Within DFT-LDA, ZrAgGa (space group P-62m) is found to have a mean density of states in a window of roughly ±0.2 eV centred on EF of 0.368 states/eV per atom.
Ta4VMn5 (space group P4/mmm) (under biaxial strain of +1% in the (001) plane) was studied in HSE06 hybrid DFT, where its mean density of states in a window of roughly ±0.2 eV centred on EF equals 0.186 states/eV per atom, its total energy per atom referenced to zero strain equals 4.988 meV/atom and its average in-plane normal stress (+ tensile, − compressive) equals 5.780 GPa.
ZrAgPb (space group I4/mmm) was studied in MACE-MPA-0 (machine-learned potential), where its elastic stiffness coefficient c44 equals 18.65 GPa, its ν (Hill average) equals 0.352, its polycrystalline longitudinal sound velocity equals 3.687 km s⁻¹, its polycrystalline shear wave velocity equals 1.763 km s⁻¹ and its Debye temperature from elastic constants equals 208.9 K.
Pt8SbP2 (space group C2/m) was studied in optPBE-vdW, where its ΔEf equals -0.22 eV/atom.
Within PET-MAD-S 1.6 (machine-learned potential), La3Cu2Ga4 (space group C2/m) is found to have a lowest zone-centre optic mode frequency (negative when imaginary) of 42.21 cm⁻¹.
Within r2SCAN meta-GGA, NaSnF2Br (space group P21/m) (keeping the NaSnF2Cl lattice) is found to have a hole effective mass mh* harmonically averaged over directions of 1.191 m_e.
Within r2SCAN meta-GGA, Ca2MgHgAs4 (space group I-4m2) is found to have a unit cell dimension a of 4.084 Å, a lattice parameter c of 21.77 Å, a volumetric mass density of 5.533 g cm⁻³ and an average nearest-neighbour interatomic distance of 2.855 Å.
KInBr3 (space group R3) (keeping the KInCl3 lattice) was studied in DFT-LDA, where its calculated smallest direct gap equals 0.915 eV.
Within DFT-LDA, NbNi5 (space group F-43m) (remark: doubtful: it includes the strain energy of another functional's geometry) is found to have a ΔEf of -0.24 eV/atom.
Sr2NbN3 (space group C2/c) (under biaxial strain of -1% in the (001) plane) was studied in HSE06 hybrid DFT, where its calculated smallest direct gap equals 3.488 eV, its total energy per atom referenced to zero strain equals 1.877 meV/atom and its average in-plane normal stress (+ tensile, − compressive) equals -1.564 GPa.
Sr2SnBr8 (space group C2/m) was studied in revTPSS, where its volume per atom equals 34.1 Å3/atom.
Hf5Ir (space group C2/m) (keeping the Ta5Ir lattice) was studied in r2SCAN meta-GGA, where its Debye temperature from elastic constants equals 246.2 K.
Within MACE-MPA-0 (machine-learned potential), TaCoCu4 (space group F-43m) is found to have a lowest zone-centre optic mode frequency (negative when imaginary) of 76.36 cm⁻¹.
LaMnSiN (space group P4/nmm) (no spin) was studied in HSE06 hybrid DFT, where its calculated band gap Eg equals 0.00 eV.
Within PET-MAD-S 1.6 (machine-learned potential), Mg4ZnSe2Te3 (space group Cm) (remark: without LO-TO splitting) is found to have a top zone-centre optical mode of 300 cm⁻¹.
Tl2Ni3Se4 (space group Fmmm) was studied in HSE06 hybrid DFT, where its ΔEf equals -0.50 eV/atom.
CoGaAl (space group P42/mmc) (under uniaxial strain of +1% in the [001] direction) was studied in LDA (VWN), where its mean density of states in a window of roughly ±0.2 eV centred on EF equals 0.513 states/eV per atom.
Within EAM (force field), Ag7Ni (space group C2/m) is found to have a volume per atom of 16.5 Å3/atom.
RbKBrI (space group P4/mmm) (under biaxial strain of +1.6% in the (110) plane) was studied in GW (G₀W₀@LDA), where its calculated smallest direct gap equals 6.297 eV.
Within HSE06 hybrid DFT, YBiO2Se (space group Cmcm) is found to have a volume per atom of 17.9 Å3/atom.
Within DSH, Ga5Al3Se7S (space group P3m1) is found to have a calculated band gap Eg of 2.17 eV.
Within HSEsol, BaPt2B2 (space group I4/mmm) is found to have a mean density of states in a window of roughly ±0.2 eV centred on EF of 0.195 states/eV per atom.
C19Cr2Fe3O19Sb2 (space group P-1) (uniaxial [010] strain of -3%, laterally clamped) was studied in r2SCAN+rVV10, where its average nearest-neighbour interatomic distance equals 1.278 Å, its smallest first-neighbour distance of carbon equals 1.141 Å and its maximum distance from C to its first-shell neighbors equals 1.149 Å.
Within DFT-LDA, Sc2Ti2CdSb (space group I4mm) is found to have a calculated band gap Eg of 0.00 eV.
Within SevenNet-0 (machine-learned potential), ZrFeCo4 (space group F-43m) is found to have a ΔEf of -0.15 eV/atom.
KLiSn4I10 (space group I422) was studied in HSE06@PBE, where its calculated band gap Eg equals 2.11 eV.
TaIrGe (space group P-42m) was studied in HSE06 hybrid DFT, where its ΔEf equals -0.55 eV/atom.
YPt2Ni (space group P4/mmm) was studied in r2SCAN meta-GGA, where its bulk modulus equals 167 GPa.
cassiterite (SnO2) (under uniaxial strain of +0.8% in the [110] direction) was studied in r2SCAN meta-GGA, where its total energy per atom referenced to zero strain equals 0.856 meV/atom and its uniaxial stress (tension positive) equals 2.820 GPa.
IrCo4Al5 (space group P4/mmm) was studied in HSE06 hybrid DFT (remark: without LO-TO splitting), where its top zone-centre optical mode equals 454 cm⁻¹.
ScAg5 (space group C2/m) was studied in DFT (PBEsol), where its bulk modulus equals 110 GPa.
Sr3MoO6 (space group C2/m) (at 10 GPa) was studied in CAM-B3LYP, where its calculated band gap Eg equals 6.90 eV.